Computed values

Crystal & Case & Functional & Remark & log10 of the uptake rate ratio, surface-oxidized W versus SiO$_{2}$, 150 °C & log10 of the uptake rate ratio, surface-oxidized W versus SiO$_{2}$, 250 °C & log10 of the uptake rate ratio, surface-oxidized W versus SiO$_{2}$, 350 °C \\
\hline
amorphous WO$_{3}$ surface (4.1 OH nm⁻²) representing the native oxide on W compared with the amorphous SiO$_{2}$ surface (4.1 OH nm⁻²) & initial uptake of tetrakis(dimethylamido)molybdenum with no inhibitor, precursor gas at 10 Pa & transition-state theory on optB88-vdW//r²SCAN+rVV10 (no better than guessing on published processes) & r2SCAN+rVV10 missed its lab check on sticking probabilities; first steps on ideal surfaces, not a film's selectivity; one patch of a glass that a learned potential made; the slab has a lower form; this approach missed its lab check on selectivity; uptake on SiO2 may be too high & 0.0 & 0.0 & 0.0 \\